DFT results

tetragonal K$_{3}$CdBr$_{5}$ (space group I4/mcm) by r2SCAN+rVV10 shifted to the HSE06 gap => photon energy at which the direct absorption coefficient reaches 1 μm⁻¹ 4.24 eV, computed onset–gap separation (E$_{onset}$ − E$_{gap}$) 0.28 eV, photon energy at which the direct absorption coefficient reaches 10 μm⁻¹ 4.94 eV, direct absorption coefficient at 589 nm 0.00 per μm, ideal solar conversion efficiency of a 0.5 micron thick PV cell without phonon-assisted absorption 0.0 %
orthorhombic TaNb$_{2}$Au (space group Cmmm) by DFT (r2SCAN) (remark: metallic, and in good metals electrons carry most of the heat) => Pugh's ductility index (B/G) 3.21, longitudinal acoustic velocity 4.47 km s⁻¹, shear wave velocity 2.10 km s⁻¹, average speed of sound 2.36 km s⁻¹, Debye temperature θ$_{D}$ 270 K, κ$_{min}$ 0.71 W m⁻¹ K⁻¹
BaRh2SnP (space group I4mm) by DFT (r2SCAN) => Bader volume averaged over Ba sites 27.4 Å³, Bader volume averaged over Rh sites 19.0 Å³, Bader volume averaged over Sn sites 28.6 Å³, Bader volume averaged over P sites 19.5 Å³
hexagonal Hf$_{6}$FeP$_{2}$ (space group P$\bar{6}$2m) by DFT (r2SCAN) => zz component of the Fe electric-field-gradient tensor in its principal axis system 5.62 ×10²¹ V/m², asymmetry parameter of the electric field gradient at Fe 0.45, zz component of the P electric-field-gradient tensor in its principal axis system -1.05 ×10²¹ V/m², asymmetry parameter of the electric field gradient at P 0.09
cubic ScPdPtSn (space group F$\bar{4}$3m) by DFT (r2SCAN) => Im ε$_{inter}$ at ħω = 0.5 eV 57, Im ε$_{inter}$ at ħω = 0.75 eV 32, Im ε$_{inter}$ at ħω = 1 eV 15, Im ε$_{inter}$ at ħω = 1.25 eV 17, Im ε$_{inter}$ at ħω = 1.5 eV 25, Im ε$_{inter}$ at ħω = 2 eV 11
tetragonal Mn$_{2}$FeNiN (space group P4/mmm) by DFT (r2SCAN) => m(Mn) 3.13 μB, m(Fe) 2.71 μB, m(Ni) 0.80 μB
monoclinic ZnMnPa$_{2}$O$_{8}$ (space group C2) by DFT (r2SCAN) => computed direct band gap 2.15 eV, computed band gap with SOC 2.00 eV
monoclinic BiTiO$_{3}$Cl (space group C2/m) by r2SCAN+rVV10 => computed direct band gap 3.14 eV, computed band gap with SOC 2.66 eV
tetragonal WPd$_{14}$Cu (space group P4/mmm) by DFT (r2SCAN) => mean Bader charge on tungsten atoms 1.24 e, mean Bader charge on palladium atoms -0.11 e, mean Bader charge on copper atoms 0.32 e
tetragonal MgSnBi₂ (space group I4̄2d, no. 122) by r2SCAN+rVV10 => ΔH$_{f}$ -0.03 eV/atom
monoclinic C$_{9}$H$_{5}$ClINO (space group P2$_{1}$/c) by r2SCAN+rVV10 => Bader volume averaged over C sites 10.7 Å³, Bader volume averaged over H sites 6.6 Å³, Bader volume averaged over O sites 14.0 Å³, Bader volume averaged over N sites 14.2 Å³, Bader volume averaged over I sites 43.3 Å³, Bader volume averaged over Cl sites 28.7 Å³
orthorhombic CsCeZnTe$_{3}$ (space group Cmcm) by r2SCAN+rVV10 => effective mass of electrons along the crystallographic a axis 8.9 m0, electron effective mass along [001] 18 m0